Simulation summary

GdP5 (space group P21/m), (100) surface, ending in half a plane of Gd over 3 P, 2 P, 2 P, 3 P, 2 Gd and 3 P, from the bulk band edges by r2SCAN → electron affinity 4.0 eV
NH4BePO4 (space group Pna21), (010) surface, ending in H over O, H and N, from the bulk band edges by HSE06 → electron affinity 0.4 eV